Computed values

compound  symmetry  method  elastic shear modulus [GPa]  Young's modulus (Y) [GPa]  measured
Ti2ReOs  Fm-3m  PBEsol  116  303  -
Te2SO7  Pmn21  r2SCAN  19  48  -
Sn2SbTe2  #160  r²SCAN+rVV10  24  59  -
TiNb3  Fm-3m  r2SCAN  16  46  Ti0.25Nb0.75 (alloy, Im-3m): Young's modulus 104 GPa (298 K, dynamic impact)
Th3PaC4 (thorium protactinium carbide)  #12  PBEsol  77  196  -
calcite-type scandium orthoborate  -  r2SCAN  86  222  -
ZnGa4Se5 (zinc gallium selenide)  #164  r2SCAN  14  35  -
ordered PtSe0.5S0.5  #132  r²SCAN+rVV10  28  79  -
ordered chalcopyrite zinc tin diphosphide  -  r2SCAN  44  109  -
IrPt3Ag4As (iridium platinum silver arsenide)  #38  r²SCAN+rVV10  46  127  -
Pb2TiSnO6  P4mm  r2SCAN  59  154  -
CsTiWO4(AsO4)  #143  r2SCAN  17  39  -
ordered Cs0.5K0.5I  #123  r2SCAN  5  13  -
intermetallic PdBi  #194  r²SCAN+rVV10  27  74  -
barium selenite  #9  r2SCAN  16  43  -
Sr2Mg2As3 (strontium magnesium arsenide)  #12  r²SCAN+rVV10  36  87  -